Computed values

When TiTaNbC3 (space group I4mm, No. 107) (-1.6% isotropic strain within the (001) plane) is calculated with r2SCAN meta-GGA, the out-of-plane strain ε_⊥ for the (001) orientation is 0.735 %. When NaErS2 (space group R-3m, No. 166) is calculated with r2SCAN meta-GGA, the largest local magnetic moment (spin contribution) is 2.919 μ_B.